First-principles data

[r2SCAN on HSE06 geometries] w-AlN, vanadium substituting for Al, charge 0, spin 1, about C3v symmetry, nucleus: Al with 4 N at 1.88 to 1.90 Å, 3.13 Å from the atom with the most spin, mean of 6 alike (remark: the isotropic part lacks core polarization): a_iso(²⁷Al) = 8.84 MHz, ²⁷Al dipolar hyperfine coupling b (A∥ = a_iso + 2b) = 0.83 MHz
[DD-PBE0 on HSE06 geometries] alpha-Al2O3 (R-3c), Pt on Al's site, charge +2, spin 1/2, about C1 symmetry, nucleus: Al with 6 O at 1.84 to 1.97 Å, 3.35 Å from the atom with the most spin (remark: the isotropic part lacks core polarization): a_iso(²⁷Al) = -10.6 MHz, ²⁷Al dipolar hyperfine coupling b (A∥ = a_iso + 2b) = 0.69 MHz